| crystal | symmetry | system | theory | result |
|---|---|---|---|---|
| MgZnSe2 | P3m1, no. 156 | - | GW (G₀W₀@PBE) | computed smallest direct gap 2.697 eV |
| theta-Al2O3 | C2/m, no. 12 | - | PET-OMAD-S+D3(BJ) (machine-learned potential) | lowest optical phonon at the zone centre (negative if imaginary) 194.3 cm⁻¹ |
| Nb4MoCN4 | R3m, no. 160 | at 7.5 gigapascals | r2SCAN | volume 10.5 Å³ per atom |
| Ba2HfZrO6 | P4/mmm, no. 123 | +2.25% uniaxial deformation along [001] | HSE06@PBE | computed band gap 5.09 eV |